Relaxed structures from a DFT study of the reaction O-H* + B(OEt)3 → O-B(OEt)2* + EtOH (first ligand exchange) on hydroxylated α-Al2O3(0001), with 15.3 bridging OH per nm²

They can include metastable forms, forms that only their symmetry keeps from distorting, and reference structures, such as a clean host or a free molecule. Many lattices were held, and may come from another functional. Learned potentials proposed many of the starting structures, and made any amorphous part.

A free molecule (1 B, 6 C, 15 H and 3 O atoms), relaxed in r2SCAN+rVV10:
25
pbc="F F F"
B 0.182 -0.129 -0.089
C -2.254 -1.63 1.316
C -0.866 -2.073 0.909
O 0.057 -0.983 0.968
H -2.637 -0.883 0.616
H -2.941 -2.481 1.318
H -2.241 -1.196 2.319
H -0.876 -2.496 -0.101
H -0.483 -2.831 1.597
C 0.764 0.076 -3.215
C -0.393 0.53 -2.353
O -0.558 -0.328 -1.219
H 0.62 -0.958 -3.538
H 0.845 0.707 -4.104
H 1.703 0.143 -2.661
H -0.243 1.561 -2.016
H -1.334 0.481 -2.907
C 0.928 1.961 2.173
C 1.771 1.172 1.196
O 1.052 0.921 -0.016
H 0.595 2.899 1.722
H 1.505 2.196 3.071
H 0.05 1.383 2.472
H 2.092 0.223 1.638
H 2.661 1.737 0.906

A slab (49 Al, 1 B, 6 C, 36 H and 87 O atoms), relaxed in r2SCAN+rVV10 with the first 35 atoms held:
179
Lattice="12.5758 0 0 -6.2879 10.891 0 0 0 25" pbc="T T F"
Al 0.001 0 6
Al 8.085 1.556 6
Al 3.594 3.112 6
Al -0.897 4.668 6
Al 7.187 6.224 6
Al 2.696 7.78 6
Al -1.796 9.335 6
O 11.002 0.59 6.137
O 1.299 1.069 6.137
O 3.871 1.453 6.137
O 6.511 2.146 6.137
O 9.383 2.625 6.137
O -0.621 3.009 6.137
O 2.019 3.702 6.137
O 4.892 4.181 6.137
O 7.464 4.565 6.137
O -2.472 5.258 6.137
O 0.401 5.737 6.137
O 2.972 6.121 6.137
O 5.612 6.814 6.137
O -4.091 7.293 6.137
O -1.519 7.677 6.137
O 1.121 8.369 6.137
O 3.994 8.848 6.137
O 6.565 9.233 6.137
O -3.37 9.925 6.137
O -0.498 10.404 6.137
O 2.074 10.788 6.137
Al 5.39 1.038 7.002
Al 0.899 2.594 7.002
Al 8.984 4.149 7.002
Al 4.492 5.705 7.002
Al 0.001 7.261 7.002
Al -4.49 8.817 7.002
Al 3.594 10.373 7.002
Al 2.696 0.517 7.279
Al 10.78 2.073 7.279
Al 6.291 3.631 7.278
Al 1.796 5.19 7.278
Al -2.695 6.743 7.277
Al 5.39 8.299 7.281
Al 0.899 9.854 7.279
O 4.277 0.068 8.281
O 6.787 0.559 8.276
O 9.602 0.931 8.276
O -0.211 1.624 8.28
O 2.298 2.121 8.282
O 5.109 2.491 8.278
O 7.871 3.175 8.279
O 10.381 3.668 8.272
O 0.621 4.046 8.284
O 3.378 4.734 8.281
O 5.886 5.223 8.278
O 8.699 5.597 8.274
O -1.115 6.289 8.272
O 1.398 6.782 8.275
O 4.204 7.151 8.281
O 6.969 7.845 8.277
O -3.096 8.34 8.272
O -0.284 8.712 8.277
O 2.479 9.402 8.276
O 4.993 9.894 8.275
O -4.772 10.27 8.276
Al 3.6 3.114 9.136
Al -0.904 4.669 9.142
Al 7.189 6.222 9.147
Al -6.285 10.889 9.15
Al 8.091 1.55 9.153
Al 2.69 7.784 9.155
Al -1.8 9.333 9.156
Al 5.399 1.028 9.607
Al 0.902 2.6 9.613
Al 8.979 4.144 9.604
Al 4.489 5.712 9.604
Al -0.009 7.276 9.607
Al -4.491 8.815 9.607
Al 3.592 10.368 9.61
O -1.536 7.893 10.446
O 8.361 0.123 10.455
O 11.194 0.474 10.463
O 1.121 0.971 10.467
O 3.87 1.676 10.451
O 6.7 2.035 10.459
O 9.2 2.515 10.463
O -0.622 3.231 10.454
O 2.216 3.609 10.495
O 4.7 4.081 10.481
O 7.462 4.786 10.455
O -2.291 5.134 10.454
O 0.197 5.645 10.454
O 2.959 6.326 10.471
O 5.8 6.698 10.459
O 8.299 7.181 10.454
O 1.314 8.246 10.462
O 3.815 8.733 10.45
O 6.572 9.46 10.457
O -3.185 9.81 10.463
O -0.686 10.29 10.466
Al 2.7 0.507 11.378
Al 10.784 2.062 11.382
Al 6.309 3.627 11.38
Al 1.744 5.234 11.359
Al -2.693 6.733 11.377
Al 5.4 8.296 11.393
Al 0.901 9.848 11.402
Al 12.562 0.017 11.721
Al 8.071 1.569 11.724
Al 3.601 3.087 11.683
Al -0.927 4.664 11.708
Al 7.165 6.247 11.713
Al 2.694 7.794 11.73
Al -1.807 9.34 11.732
O 0.641 4.239 12.537
O 4.257 7.306 12.527
O 6.928 0.463 12.588
H 4.855 0.56 12.636
O 9.615 1.087 12.56
O -0.414 1.541 12.622
O 2.479 2.028 12.636
H 0.338 2.158 12.644
O 5.132 2.655 12.551
O 7.671 3.1 12.621
O -2.039 3.533 12.603
H 8.424 3.718 12.643
O 6.04 5.11 12.602
H 4.028 5.36 12.616
O 8.697 5.754 12.555
O -1.365 6.161 12.609
O 6.789 7.771 12.615
O -2.942 8.213 12.598
H 7.556 8.37 12.628
O -0.27 8.945 12.559
O 2.288 9.337 12.586
O 5.159 9.772 12.6
H 3.033 9.961 12.612
O -4.755 10.453 12.564
O -2.224 10.882 12.612
O 3.3 4.681 12.654
O 1.676 6.654 12.707
H -0.606 6.735 12.782
H 7.214 0.118 13.438
H 2.923 1.666 13.41
H -1.643 3.252 13.432
H 6.442 4.828 13.429
H -0.021 8.5 13.383
H 5.541 9.439 13.418
H 9.779 1.333 13.472
H 5.34 2.846 13.465
H 0.788 4.484 13.464
H 8.872 6.023 13.457
H 4.185 7.507 13.474
H -2.584 7.966 13.456
H -4.596 10.696 13.477
H 2.784 4.817 13.566
B 1.675 6.701 14.159
O 1.909 5.234 14.61
O 0.366 7.187 14.583
H 3.978 9.902 14.734
O 2.779 7.456 14.759
H -2.249 6.821 15.066
H 1.689 9.156 15.208
H 3.712 3.351 15.29
H 4.479 4.957 15.375
C 2.528 8.565 15.597
H -1.68 8.402 15.663
C 3.767 9.429 15.695
C -0.235 6.804 15.797
C -1.658 7.322 15.839
C 3.759 4.288 15.857
C 2.394 4.944 15.92
H -0.239 5.707 15.885
H 4.633 8.83 15.994
H 1.672 4.28 16.412
H 3.625 10.216 16.444
H 2.454 5.872 16.495
H 2.245 8.22 16.606
H 0.33 7.197 16.658
H -2.121 7.121 16.808
H 4.119 4.055 16.862

A slab (49 Al, 1 B, 6 C, 36 H and 87 O atoms), relaxed in r2SCAN+rVV10 with the first 35 atoms held:
179
Lattice="12.5758 0 0 -6.2879 10.891 0 0 0 25" pbc="T T F"
Al 0.001 0 6
Al 8.085 1.556 6
Al 3.594 3.112 6
Al -0.897 4.668 6
Al 7.187 6.224 6
Al 2.696 7.78 6
Al -1.796 9.335 6
O 11.002 0.59 6.137
O 1.299 1.069 6.137
O 3.871 1.453 6.137
O 6.511 2.146 6.137
O 9.383 2.625 6.137
O -0.621 3.009 6.137
O 2.019 3.702 6.137
O 4.892 4.181 6.137
O 7.464 4.565 6.137
O -2.472 5.258 6.137
O 0.401 5.737 6.137
O 2.972 6.121 6.137
O 5.612 6.814 6.137
O -4.091 7.293 6.137
O -1.519 7.677 6.137
O 1.121 8.369 6.137
O 3.994 8.848 6.137
O 6.565 9.233 6.137
O -3.37 9.925 6.137
O -0.498 10.404 6.137
O 2.074 10.788 6.137
Al 5.39 1.038 7.002
Al 0.899 2.594 7.002
Al 8.984 4.149 7.002
Al 4.492 5.705 7.002
Al 0.001 7.261 7.002
Al -4.49 8.817 7.002
Al 3.594 10.373 7.002
Al 2.696 0.518 7.279
Al 10.78 2.075 7.279
Al 6.289 3.631 7.278
Al 1.796 5.188 7.279
Al -2.694 6.742 7.279
Al 5.391 8.299 7.279
Al 0.898 9.855 7.278
O 4.277 0.067 8.278
O 6.788 0.559 8.276
O 9.599 0.931 8.278
O -0.214 1.624 8.279
O 2.297 2.117 8.275
O 5.108 2.488 8.277
O 7.87 3.177 8.28
O 10.381 3.669 8.275
O 0.616 4.046 8.279
O 3.378 4.737 8.279
O 5.888 5.226 8.274
O 8.7 5.598 8.275
O -1.111 6.288 8.281
O 1.397 6.782 8.278
O 4.204 7.153 8.282
O 6.97 7.847 8.276
O -3.094 8.339 8.274
O -0.281 8.711 8.277
O 2.479 9.403 8.276
O 4.993 9.896 8.276
O -4.773 10.268 8.275
Al 3.594 3.113 9.14
Al 7.186 6.222 9.147
Al 2.69 7.783 9.144
Al -1.795 9.333 9.149
Al 0.005 0.001 9.151
Al 8.087 1.553 9.152
Al -0.898 4.664 9.15
Al 5.389 1.035 9.607
Al 0.901 2.597 9.611
Al 8.98 4.147 9.605
Al 4.485 5.708 9.609
Al -0.002 7.263 9.612
Al -4.491 8.82 9.605
Al 3.595 10.374 9.606
O -1.528 7.901 10.448
O 8.365 0.118 10.463
O 11.189 0.477 10.465
O 1.114 0.963 10.461
O 3.867 1.677 10.455
O 6.699 2.03 10.464
O 9.199 2.518 10.465
O -0.62 3.237 10.459
O 2.209 3.601 10.461
O 4.709 4.077 10.459
O 7.462 4.786 10.458
O -2.289 5.139 10.457
O 0.219 5.64 10.482
O 2.951 6.337 10.475
O 5.803 6.698 10.455
O 8.296 7.186 10.455
O 1.315 8.256 10.466
O 3.815 8.741 10.451
O 6.569 9.459 10.457
O -3.186 9.815 10.464
O -0.683 10.297 10.46
Al 2.697 0.518 11.397
Al 10.786 2.073 11.381
Al 6.296 3.626 11.381
Al 1.792 5.186 11.407
Al -2.702 6.74 11.368
Al 5.408 8.3 11.384
Al 0.9 9.851 11.385
Al 12.557 0.02 11.721
Al 8.069 1.571 11.721
Al 3.588 3.119 11.691
Al -0.925 4.69 11.719
Al 7.16 6.241 11.715
Al 2.711 7.8 11.699
Al -1.821 9.357 11.714
O 4.258 7.315 12.501
O -0.276 8.876 12.533
O 6.945 0.436 12.603
O 9.612 1.097 12.569
O -0.414 1.549 12.617
O 2.426 2.025 12.565
H 0.355 2.147 12.619
O 5.119 2.651 12.552
O 7.667 3.095 12.625
O -2.032 3.547 12.616
H 8.421 3.712 12.646
O 0.62 4.266 12.572
O 3.194 4.648 12.618
O 6.046 5.103 12.613
H 3.928 5.292 12.638
O 8.697 5.761 12.558
O -1.366 6.203 12.597
O 6.783 7.768 12.619
O -2.945 8.223 12.603
H 7.55 8.368 12.634
O 2.282 9.31 12.627
O 5.151 9.777 12.604
O -4.765 10.442 12.566
O -2.225 10.876 12.622
H 4.811 0.606 12.656
O 1.629 6.713 12.716
H -0.637 6.836 12.689
H 3.032 9.932 12.655
H 7.323 0.127 13.431
H -1.599 3.244 13.421
H 6.479 4.797 13.416
H -2.542 7.926 13.425
H 5.55 9.444 13.413
H 9.77 1.389 13.468
H 2.64 1.873 13.489
H 5.28 2.903 13.461
H 0.784 4.325 13.519
H 8.868 6.047 13.457
H 4.299 7.403 13.456
H -0.127 8.965 13.476
H -4.584 10.665 13.479
B 1.589 6.937 14.049
H 2.655 4.216 14.157
O 0.361 7.108 14.661
O 2.763 7.044 14.782
O 2.177 3.845 14.946
H 4.006 9.419 14.944
H 4.768 4.62 15.08
H -1.765 5.671 15.183
H 4.648 2.896 15.528
H 4.983 8.129 15.687
H -2.005 7.31 15.817
C 4.091 8.753 15.807
C 4.436 3.92 15.854
C 0.021 6.594 15.947
C 2.849 7.897 15.923
C -1.475 6.365 15.977
H 1.96 8.534 15.984
C 2.951 4.096 16.109
H 0.559 5.654 16.119
H 2.766 5.113 16.482
H 0.315 7.303 16.732
H 4.221 9.362 16.706
H 5.017 4.113 16.761
H 2.885 7.278 16.83
H 2.607 3.392 16.875
H -1.783 5.963 16.945

A slab (49 Al, 1 B, 6 C, 36 H and 87 O atoms), relaxed in r2SCAN+rVV10 with the first 35 atoms held:
179
Lattice="12.5758 0 0 -6.2879 10.891 0 0 0 25" pbc="T T F"
Al 0.001 0 6
Al 8.085 1.556 6
Al 3.594 3.112 6
Al -0.897 4.668 6
Al 7.187 6.224 6
Al 2.696 7.78 6
Al -1.796 9.335 6
O 11.002 0.59 6.137
O 1.299 1.069 6.137
O 3.871 1.453 6.137
O 6.511 2.146 6.137
O 9.383 2.625 6.137
O -0.621 3.009 6.137
O 2.019 3.702 6.137
O 4.892 4.181 6.137
O 7.464 4.565 6.137
O -2.472 5.258 6.137
O 0.401 5.737 6.137
O 2.972 6.121 6.137
O 5.612 6.814 6.137
O -4.091 7.293 6.137
O -1.519 7.677 6.137
O 1.121 8.369 6.137
O 3.994 8.848 6.137
O 6.565 9.233 6.137
O -3.37 9.925 6.137
O -0.498 10.404 6.137
O 2.074 10.788 6.137
Al 5.39 1.038 7.002
Al 0.899 2.594 7.002
Al 8.984 4.149 7.002
Al 4.492 5.705 7.002
Al 0.001 7.261 7.002
Al -4.49 8.817 7.002
Al 3.594 10.373 7.002
Al 2.696 0.519 7.278
Al 10.78 2.075 7.279
Al 6.289 3.631 7.278
Al 1.796 5.187 7.279
Al -2.694 6.742 7.279
Al 5.391 8.299 7.279
Al 0.898 9.855 7.278
O 4.277 0.067 8.279
O 6.788 0.559 8.277
O 9.599 0.932 8.278
O -0.215 1.624 8.28
O 2.297 2.117 8.275
O 5.108 2.488 8.276
O 7.869 3.177 8.28
O 10.381 3.669 8.275
O 0.616 4.046 8.279
O 3.378 4.737 8.278
O 5.889 5.226 8.274
O 8.7 5.599 8.276
O -1.111 6.288 8.281
O 1.397 6.782 8.278
O 4.205 7.153 8.282
O 6.97 7.847 8.277
O -3.094 8.339 8.274
O -0.281 8.711 8.277
O 2.479 9.403 8.276
O 4.992 9.896 8.276
O -4.773 10.268 8.276
Al 3.594 3.113 9.14
Al 7.186 6.222 9.147
Al 2.691 7.783 9.144
Al -1.795 9.333 9.149
Al 0.005 0.001 9.15
Al 8.086 1.553 9.151
Al -0.898 4.664 9.151
Al 5.389 1.035 9.607
Al 0.901 2.597 9.611
Al 8.98 4.147 9.605
Al 4.486 5.708 9.609
Al -0.002 7.263 9.613
Al -4.491 8.82 9.605
Al 3.595 10.374 9.605
O -1.528 7.901 10.449
O 8.364 0.118 10.463
O 11.188 0.477 10.466
O 1.113 0.962 10.461
O 3.867 1.677 10.455
O 6.699 2.03 10.464
O 9.199 2.518 10.465
O -0.62 3.237 10.459
O 2.209 3.602 10.458
O 4.709 4.077 10.459
O 7.463 4.786 10.459
O -2.288 5.139 10.457
O 0.219 5.64 10.482
O 2.952 6.337 10.474
O 5.804 6.699 10.454
O 8.297 7.186 10.456
O 1.314 8.257 10.466
O 3.814 8.742 10.451
O 6.568 9.459 10.457
O -3.187 9.815 10.464
O -0.683 10.297 10.46
Al 2.697 0.518 11.399
Al 10.785 2.073 11.38
Al 6.296 3.626 11.382
Al 1.793 5.186 11.405
Al -2.702 6.74 11.369
Al 5.408 8.3 11.383
Al 0.9 9.851 11.387
Al 12.557 0.019 11.72
Al 8.069 1.571 11.721
Al 3.587 3.118 11.689
Al -0.925 4.69 11.72
Al 7.161 6.241 11.715
Al 2.71 7.801 11.698
Al -1.821 9.357 11.715
O 4.257 7.314 12.498
O -0.276 8.876 12.536
O 6.944 0.438 12.602
O 9.611 1.099 12.57
O -0.413 1.548 12.617
O 2.424 2.027 12.561
H 0.358 2.144 12.612
O 5.117 2.652 12.553
O 7.666 3.094 12.626
O -2.029 3.547 12.618
H 8.419 3.712 12.646
O 0.622 4.267 12.571
O 3.193 4.647 12.617
O 6.045 5.104 12.613
H 3.928 5.291 12.637
O 8.698 5.761 12.559
O -1.365 6.204 12.598
O 6.782 7.768 12.62
O -2.945 8.222 12.603
H 7.548 8.368 12.635
O 2.281 9.31 12.629
O 5.15 9.776 12.604
O -4.766 10.441 12.567
O -2.225 10.876 12.621
H 4.809 0.608 12.657
O 1.627 6.713 12.712
H -0.636 6.837 12.687
H 3.032 9.931 12.657
H 7.316 0.135 13.435
H -1.593 3.239 13.419
H 6.473 4.801 13.419
H -2.543 7.927 13.425
H 5.549 9.443 13.413
H 9.767 1.395 13.468
H 2.617 1.897 13.493
H 5.273 2.909 13.462
H 0.797 4.301 13.516
H 8.868 6.045 13.458
H 4.303 7.395 13.453
H -0.127 8.969 13.478
H -4.584 10.67 13.479
B 1.595 6.92 14.047
H 2.681 4.178 14.155
O 0.372 7.099 14.668
O 2.773 6.993 14.777
O 2.223 3.761 14.932
H 4.032 9.362 14.97
H 4.747 4.715 15.108
H -1.73 5.619 15.177
H 4.763 2.983 15.543
H 5.017 8.045 15.653
H -1.996 7.241 15.841
C 4.133 8.672 15.812
C 4.462 3.984 15.872
C 0.043 6.559 15.947
C 2.886 7.821 15.934
C -1.448 6.303 15.98
H 2.002 8.462 16.026
C 2.965 4.041 16.109
H 0.596 5.625 16.104
H 2.7 5.032 16.503
H 0.329 7.26 16.742
H 4.289 9.255 16.723
H 5.012 4.217 16.789
H 2.936 7.183 16.826
H 2.664 3.298 16.856
H -1.741 5.877 16.944

A slab (49 Al, 1 B, 6 C, 36 H and 87 O atoms), relaxed in r2SCAN+rVV10 with the first 35 atoms held:
179
Lattice="12.5758 0 0 -6.2879 10.891 0 0 0 25" pbc="T T F"
Al 0.001 0 6
Al 8.085 1.556 6
Al 3.594 3.112 6
Al -0.897 4.668 6
Al 7.187 6.224 6
Al 2.696 7.78 6
Al -1.796 9.335 6
O 11.002 0.59 6.137
O 1.299 1.069 6.137
O 3.871 1.453 6.137
O 6.511 2.146 6.137
O 9.383 2.625 6.137
O -0.621 3.009 6.137
O 2.019 3.702 6.137
O 4.892 4.181 6.137
O 7.464 4.565 6.137
O -2.472 5.258 6.137
O 0.401 5.737 6.137
O 2.972 6.121 6.137
O 5.612 6.814 6.137
O -4.091 7.293 6.137
O -1.519 7.677 6.137
O 1.121 8.369 6.137
O 3.994 8.848 6.137
O 6.565 9.233 6.137
O -3.37 9.925 6.137
O -0.498 10.404 6.137
O 2.074 10.788 6.137
Al 5.39 1.038 7.002
Al 0.899 2.594 7.002
Al 8.984 4.149 7.002
Al 4.492 5.705 7.002
Al 0.001 7.261 7.002
Al -4.49 8.817 7.002
Al 3.594 10.373 7.002
Al 2.696 0.517 7.279
Al 10.78 2.073 7.279
Al 6.291 3.631 7.277
Al 1.796 5.19 7.278
Al -2.695 6.743 7.277
Al 5.39 8.299 7.281
Al 0.899 9.854 7.279
O 4.277 0.068 8.281
O 6.787 0.559 8.276
O 9.601 0.931 8.276
O -0.211 1.624 8.28
O 2.298 2.121 8.282
O 5.109 2.491 8.278
O 7.871 3.175 8.278
O 10.381 3.668 8.272
O 0.621 4.046 8.284
O 3.378 4.734 8.282
O 5.887 5.223 8.278
O 8.699 5.597 8.274
O -1.115 6.289 8.272
O 1.398 6.782 8.275
O 4.204 7.151 8.281
O 6.97 7.845 8.277
O -3.096 8.34 8.272
O -0.284 8.712 8.277
O 2.479 9.403 8.276
O 4.993 9.894 8.274
O -4.772 10.27 8.276
Al 3.6 3.114 9.137
Al -0.904 4.669 9.142
Al 7.189 6.222 9.147
Al -6.285 10.889 9.15
Al 8.09 1.55 9.153
Al 2.69 7.785 9.155
Al -1.8 9.332 9.156
Al 5.399 1.027 9.607
Al 0.902 2.6 9.613
Al 8.979 4.144 9.604
Al 4.489 5.712 9.604
Al -0.009 7.276 9.607
Al -4.491 8.815 9.606
Al 3.592 10.369 9.609
O -1.536 7.893 10.446
O 3.815 8.734 10.45
O 8.361 0.123 10.455
O 11.194 0.474 10.463
O 1.121 0.971 10.467
O 3.869 1.675 10.45
O 6.7 2.035 10.458
O 9.201 2.516 10.463
O -0.621 3.231 10.454
O 2.216 3.609 10.496
O 4.7 4.08 10.48
O 7.461 4.786 10.455
O -2.29 5.134 10.454
O 0.198 5.644 10.456
O 2.96 6.327 10.471
O 5.8 6.699 10.458
O 8.299 7.181 10.454
O 1.314 8.247 10.462
O 6.571 9.46 10.457
O -3.185 9.809 10.463
O -0.686 10.29 10.465
Al 2.701 0.505 11.379
Al 10.784 2.063 11.382
Al 6.309 3.627 11.378
Al 1.746 5.235 11.361
Al -2.693 6.732 11.377
Al 5.4 8.297 11.393
Al 0.901 9.849 11.4
Al 12.563 0.017 11.72
Al 8.071 1.57 11.724
Al 3.6 3.086 11.683
Al -0.926 4.663 11.707
Al 7.164 6.247 11.713
Al 2.695 7.795 11.729
Al -1.807 9.339 11.732
O 5.133 2.653 12.546
O 0.642 4.241 12.541
O 4.258 7.31 12.528
O 6.927 0.464 12.587
H 4.856 0.557 12.633
O 9.614 1.088 12.56
O -0.413 1.541 12.622
O 2.478 2.027 12.636
H 0.339 2.157 12.645
O 7.669 3.1 12.621
O -2.038 3.532 12.603
H 8.42 3.72 12.644
O 6.035 5.111 12.598
H 4.037 5.348 12.617
O 8.696 5.752 12.554
O -1.365 6.159 12.608
O 6.79 7.771 12.615
O -2.942 8.211 12.599
H 7.557 8.37 12.627
O -0.27 8.947 12.56
O 2.287 9.339 12.584
O 5.159 9.774 12.6
H 3.032 9.965 12.609
O -4.756 10.452 12.565
O -2.225 10.881 12.612
O 3.3 4.679 12.655
O 1.679 6.656 12.707
H -0.607 6.731 12.791
H 7.211 0.117 13.436
H 2.919 1.669 13.413
H -1.641 3.251 13.432
H 6.423 4.833 13.433
H -0.019 8.495 13.379
H 5.539 9.442 13.418
H 9.776 1.336 13.471
H 5.358 2.821 13.461
H 0.783 4.488 13.468
H 8.866 6.022 13.457
H 4.186 7.516 13.473
H -2.589 7.964 13.458
H -4.601 10.696 13.477
H 2.786 4.818 13.571
B 1.681 6.705 14.158
O 1.929 5.241 14.615
O 0.367 7.176 14.582
H 3.956 9.923 14.716
O 2.777 7.472 14.758
H -2.225 6.731 15.041
H 1.671 9.161 15.209
H 4.034 3.666 15.283
H 4.496 5.381 15.415
H -1.734 8.339 15.635
C 2.52 8.58 15.594
C 3.75 9.458 15.682
C -0.227 6.804 15.803
C -1.67 7.262 15.819
C 3.903 4.582 15.87
C 2.443 4.984 15.922
H -0.185 5.711 15.923
H 4.622 8.87 15.985
H 1.837 4.185 16.368
H 3.602 10.25 16.424
H 2.329 5.88 16.537
H 2.247 8.235 16.606
H 0.313 7.247 16.655
H -2.138 7.049 16.784
H 4.284 4.392 16.878

A slab (49 Al, 1 B, 6 C, 36 H and 87 O atoms), relaxed in r2SCAN+rVV10 with the first 35 atoms held:
179
Lattice="12.5758 0 0 -6.2879 10.891 0 0 0 25" pbc="T T F"
Al 0.001 0 6
Al 8.085 1.556 6
Al 3.594 3.112 6
Al -0.897 4.668 6
Al 7.187 6.224 6
Al 2.696 7.78 6
Al -1.796 9.335 6
O 11.002 0.59 6.137
O 1.299 1.069 6.137
O 3.871 1.453 6.137
O 6.511 2.146 6.137
O 9.383 2.625 6.137
O -0.621 3.009 6.137
O 2.019 3.702 6.137
O 4.892 4.181 6.137
O 7.464 4.565 6.137
O -2.472 5.258 6.137
O 0.401 5.737 6.137
O 2.972 6.121 6.137
O 5.612 6.814 6.137
O -4.091 7.293 6.137
O -1.519 7.677 6.137
O 1.121 8.369 6.137
O 3.994 8.848 6.137
O 6.565 9.233 6.137
O -3.37 9.925 6.137
O -0.498 10.404 6.137
O 2.074 10.788 6.137
Al 5.39 1.038 7.002
Al 0.899 2.594 7.002
Al 8.984 4.149 7.002
Al 4.492 5.705 7.002
Al 0.001 7.261 7.002
Al -4.49 8.817 7.002
Al 3.594 10.373 7.002
Al 2.696 0.517 7.279
Al 10.78 2.073 7.279
Al 6.291 3.631 7.277
Al 1.796 5.19 7.278
Al -2.695 6.743 7.277
Al 5.39 8.299 7.281
Al 0.899 9.854 7.279
O 4.277 0.068 8.281
O 6.787 0.559 8.276
O 9.601 0.931 8.276
O -0.211 1.624 8.28
O 2.298 2.121 8.282
O 5.109 2.491 8.278
O 7.871 3.175 8.278
O 10.381 3.668 8.272
O 0.62 4.046 8.284
O 3.377 4.734 8.282
O 5.887 5.223 8.278
O 8.699 5.597 8.274
O -1.115 6.289 8.272
O 1.398 6.782 8.275
O 4.204 7.151 8.281
O 6.97 7.845 8.277
O -3.096 8.34 8.272
O -0.284 8.712 8.277
O 2.479 9.402 8.276
O 4.993 9.894 8.274
O -4.772 10.27 8.276
Al 3.6 3.114 9.136
Al -0.904 4.669 9.142
Al 7.189 6.222 9.147
Al -6.285 10.89 9.149
Al 8.09 1.55 9.153
Al 2.69 7.784 9.155
Al -1.8 9.332 9.156
Al 5.398 1.027 9.607
Al 0.902 2.6 9.613
Al 8.979 4.144 9.604
Al 4.489 5.712 9.604
Al -0.009 7.276 9.607
Al -4.491 8.815 9.606
Al 3.592 10.368 9.609
O -1.536 7.893 10.446
O 3.815 8.734 10.449
O 8.361 0.123 10.455
O 11.193 0.474 10.463
O 1.121 0.971 10.467
O 3.869 1.675 10.45
O 6.7 2.035 10.458
O 9.2 2.516 10.463
O -0.621 3.231 10.454
O 2.216 3.609 10.496
O 4.7 4.08 10.481
O 7.461 4.786 10.455
O -2.29 5.134 10.454
O 0.198 5.644 10.455
O 2.96 6.327 10.471
O 5.8 6.698 10.459
O 8.299 7.181 10.454
O 1.314 8.247 10.462
O 6.571 9.46 10.457
O -3.185 9.809 10.463
O -0.686 10.29 10.465
Al 2.7 0.505 11.379
Al 10.784 2.063 11.383
Al 6.309 3.627 11.378
Al 1.746 5.235 11.361
Al -2.693 6.732 11.377
Al 5.4 8.297 11.393
Al 0.901 9.849 11.4
Al 12.562 0.016 11.719
Al 8.071 1.57 11.724
Al 3.6 3.086 11.683
Al -0.926 4.663 11.707
Al 7.164 6.247 11.712
Al 2.695 7.795 11.73
Al -1.807 9.339 11.732
O 5.132 2.653 12.548
O 0.642 4.241 12.541
O 4.258 7.309 12.528
O 6.927 0.463 12.587
H 4.854 0.559 12.634
O 9.614 1.088 12.561
O -0.414 1.54 12.622
O 2.478 2.026 12.636
H 0.339 2.156 12.645
O 7.669 3.1 12.621
O -2.037 3.533 12.604
H 8.42 3.72 12.644
O 6.036 5.111 12.599
H 4.035 5.35 12.616
O 8.696 5.752 12.554
O -1.365 6.159 12.607
O 6.79 7.77 12.615
O -2.942 8.211 12.599
H 7.557 8.37 12.628
O -0.27 8.946 12.56
O 2.287 9.339 12.583
O 5.158 9.773 12.599
H 3.032 9.964 12.609
O -4.756 10.451 12.564
O -2.225 10.882 12.611
O 3.3 4.679 12.655
O 1.678 6.655 12.707
H -0.607 6.732 12.788
H 7.21 0.117 13.437
H 2.919 1.667 13.412
H -1.639 3.252 13.433
H 6.426 4.832 13.432
H -0.019 8.496 13.381
H 5.538 9.442 13.418
H 9.775 1.338 13.472
H 5.353 2.828 13.462
H 0.782 4.489 13.468
H 8.867 6.022 13.457
H 4.186 7.515 13.473
H -2.589 7.964 13.458
H -4.602 10.695 13.477
H 2.787 4.818 13.571
B 1.681 6.704 14.159
O 1.929 5.242 14.617
O 0.367 7.176 14.584
H 3.954 9.929 14.714
O 2.777 7.473 14.758
H -2.224 6.718 15.038
H 1.67 9.163 15.199
H 3.995 3.62 15.285
H 4.503 5.324 15.399
H -1.737 8.332 15.623
C 2.517 8.584 15.589
C 3.746 9.463 15.68
C -0.227 6.803 15.804
C -1.672 7.256 15.815
C 3.893 4.544 15.865
C 2.443 4.982 15.923
H -0.181 5.71 15.927
H 4.619 8.876 15.984
H 1.823 4.199 16.377
H 3.595 10.255 16.42
H 2.353 5.885 16.533
H 2.241 8.241 16.601
H 0.309 7.249 16.657
H -2.143 7.05 16.779
H 4.276 4.353 16.871
